{"formula": "an isolated pair of neutral Mg and Xe atoms", "case": "lowest electronic state found, head-on collision, by centre-of-mass energy", "xc": "scalar-relativistic MP2", "remark": "not checked against measurements", "internuclear separation at closest approach for E = 1000 eV [Å]": 0.539, "internuclear separation at closest approach for E = 3000 eV [Å]": 0.3607}
{"formula": "Mn–Tc pair (neutral atoms, isolated)", "case": "lowest state found, impact parameter b = 0, vs. Ecm", "xc": "scalar-relativistic MP2", "remark": "not checked against measurements; less sure, as one determinant describes the pair poorly; far from CCSD(T), as second order isn't enough", "internuclear separation at closest approach for E = 10 eV [Å]": 1.305}